Q: What does r²SCAN+rVV10 on rev-vdW-DF2 geometries give for an ordered monolayer of the aminosilane C16H34F3NSi (O-H* + R-SiMe2(NMe2) → O-SiMe2R* + HNMe2, R = 12,12,12-trifluorododecyl) on OH-saturated 4H-SiC(0001), each outermost Si carrying one OH (remark: not checked against measurements; on the hexagonally stacked one of this polytype's two terraces; a small difference, which magnifies errors; at one density or more, the reference surface relaxed to a lower form)?
A: The reaction energy per added molecule (on going from 2.04 to 2.44 per nm², negative if favourable) is -1.1 eV and the reaction energy per added molecule (on going from 2.44 to 3.05 per nm², negative if favourable) is -0.6 eV.